Simulation summary

[r²SCAN] Cu3Au8Ga2 [P2/m, #10]: density of states at the Fermi level with spin-orbit coupling = 0.36 per eV per atom
[r²SCAN] Zr2Ir4P3 [P-62m]: density of states at the Fermi level with spin-orbit coupling = 0.20 per eV per atom, cohesive energy per atom with spin-orbit coupling (SOC) = 6.24 eV per atom
[r²SCAN] Ca3Mg2Au4 [C2/m, #12]: density of states at the Fermi level with spin-orbit coupling = 0.45 per eV per atom
[r²SCAN] Sr2IrZn3Ga4 [P-4m2, #115]: density of states at the Fermi level with spin-orbit coupling = 0.40 per eV per atom
[r²SCAN] HfNiAl4 [Cmcm, #63]: density of states at the Fermi level with spin-orbit coupling = 0.29 per eV per atom, cohesive energy per atom with spin-orbit coupling (SOC) = 4.61 eV per atom
[r²SCAN] TaNi2Ir [Cmcm, #63]: density of states at the Fermi level with spin-orbit coupling = 0.29 per eV per atom, cohesive energy per atom with spin-orbit coupling (SOC) = 6.26 eV per atom
[r²SCAN] CaNbIr [P4/nmm]: density of states at the Fermi level with spin-orbit coupling = 0.76 per eV per atom, cohesive energy per atom with spin-orbit coupling (SOC) = 5.40 eV per atom
[r²SCAN] Mg3Bi [Pm-3m, #221]: density of states at the Fermi level with spin-orbit coupling = 0.39 per eV per atom